gas-phase ion-pair formation e⁻ + Me2C=CH2 → CH3C(CH)CH3⁺ (rearranged) + H⁻ + e⁻, parent molecule: isobutene by ωB97M-V//ωB97X-D3(BJ) (remark: not checked against measurements) → thermochemical threshold at 0 K 10.96 eV
bare Si(100), with buckled dimers (p(2×2)), one impact of a neutral 25 eV Cl atom, incident along the normal, aimed at a point 0.1 Å from the highest Si atom, on a line that passes 0.10 Å from Si at the top and 1.82 Å from Si 1.4 Å below the top, slab at 0 K, depths below the host's highest atom, negative above it by r²SCAN molecular dynamics (remark: one trajectory, not a mean) → net potential-energy increase ΔE_p after 0.8 fs -0.74 eV, net potential-energy increase ΔE_p after 6.1 fs -1.31 eV, net potential-energy increase ΔE_p after 11.3 fs -2.57 eV, net potential-energy increase ΔE_p after 16.4 fs -3.02 eV, net potential-energy increase ΔE_p after 22.2 fs 9.45 eV, net potential-energy increase ΔE_p after 23.3 fs 7.70 eV
c-BAs, nitrogen interstitial, BTE-RTA, T = 300 K, q = -1, n_def = 1e20 cm⁻³, carrier-phonon scattering not included by HSE06 (partly with r²SCAN force constants) + T-matrix and Boltzmann transport (remark: the same calculation in r2SCAN missed its lab check on dopants that give free carriers; from a small supercell, whose images affect the defect strongly; rough, as an atom is too loosely held to be harmonic; rough, as it relaxed to another structure than r2SCAN's; that move may be an artifact of one k-point; rough, as its distortion may be an artifact of one k-point) → 50% accumulation frequency of the lattice thermal conductivity 3.8 THz, phonon mean free path (MFP) at which cumulative κ reaches 50% of the total 270 nm
gas-phase reaction Si(NiPr2)(OMe)3 → Si(NHiPr)(OMe)3 + propene by transition-state theory on CCSD(T)//PBE0-D3(BJ) (remark: not checked against measurements) → log10 of the first-order rate coefficient at the high-pressure limit, in s⁻¹, at 200 °C -19.5, log10 of the first-order rate coefficient at the high-pressure limit, in s⁻¹, at 300 °C -13.8, log10 of the first-order rate coefficient at the high-pressure limit, in s⁻¹, at 400 °C -9.7
m-ZrO₂, complex of the fluorine interstitial and a germanium-for-zirconium substitution, q = -1, 3-fold coordinated O site, host O–Zr bond lengths 2.05–2.16 Å by r²SCAN → q_Bader(O) for one atom 3.0 Å from the defect center -1.31 e, q_Bader(O) for one atom 3.1 Å from the defect center -1.33 e, q_Bader(O) for one atom 3.2 Å from the defect center -1.29 e, q_Bader(O) for one atom 3.3 Å from the defect center -1.28 e, q_Bader(Zr) for one atom 3.5 Å from the defect center 2.70 e, q_Bader(O) for one atom 3.5 Å from the defect center -1.28 e
bond scission in a free HfCl₃(NH₂) molecule to form HfCl₃ and NH₂ by B2GP-PLYP-D3(BJ)//ωB97X-D3(BJ) (remark: not checked against measurements) → bond dissociation energy (BDE) at 0 K 4.66 eV
amorphous multicomponent oxide with In, Ga and Zn cations in a mole ratio of 4:2:3, O atom (bonded to 3 In and 1 Ga at 1.92 to 2.24 Å), defect-free, melt-quenched sample 3 by r²SCAN (remark: such values missed their lab check; a learned potential made the glass) → ¹⁷O QCC (C_Q) 1.68 MHz, quadrupolar asymmetry 0.31
bare Ru(0001) surface, (2,4-dimethylpentadienyl)(ethylcyclopentadienyl)ruthenium adsorbed on a full inhibitor layer of trimethoxy(propyl)silane (bound by Si(nPr)(OMe)3 → SiC6H15O3* + ½ H2; 1.9 per nm²), surface cell area 1.57 nm² by rev-vdW-DF2//r²SCAN+rVV10 (remark: not checked against measurements) → adsorption energy of the intact molecule, negative when bound -0.63 eV
the reaction CH3N(C)CH2CH2NC* → CH3N(C)CH2CHNC* + H* on Al/Co-terminated CoAl(110) by harmonic transition-state theory on r²SCAN+rVV10//rev-vdW-DF2 (remark: the same calculation in rev-vdW-DF2 missed its lab check on barriers; the slab's lower magnetic state isn't used) → log10 of the forward rate coefficient in s⁻¹ at 200 °C 0.1, log10 of the forward rate coefficient in s⁻¹ at 300 °C 2.4, log10 of the forward rate coefficient in s⁻¹ at 400 °C 4.1, log10 of the site-normalized backward rate constant in s⁻¹ at unit coverages, 300 °C 1.4
Y5Ge3 (P63/mcm), r2SCAN structure by r²SCAN → (ρ₀λ)_a, constant mean free path 51.0 ×10⁻¹⁶ Ω m², resistivity–mean free path product for transport along c, constant-λ approximation 32.8 ×10⁻¹⁶ Ω m², ρ·λ (constant-MFP model, with ρ taken as 3/Tr σ) 43.0 ×10⁻¹⁶ Ω m²
non-crystalline Si₃N₄ with 4.3 surface NH₂ and 4.3 surface NH per square nanometer, reaction N-H* + Ru(tmm)(CO)3 → N-Ru(CO)3(tmm·H)* (Ru(tmm)(CO)3 = tricarbonyl(trimethylenemethane)ruthenium), surface cell area 1.16 nm² by optB88-vdW//r²SCAN+rVV10 (remark: r2SCAN+rVV10 missed its lab check on barriers; its edge-sharing tetrahedra may be unusually reactive; one patch of a glass that a learned potential made; the reference surface relaxed to a lower form; the saddle may be that of another motion; the slab has a lower form) → transition-state energy relative to the separated reactants 0.13 eV
gas-phase dissociative ionization e⁻ + AlCl2(OEt) → AlCl(OEt) + Cl⁺ + 2 e⁻ by ωB97M-V//ωB97X-D3(BJ) (remark: not checked against measurements) → thermochemical threshold at 0 K 18.11 eV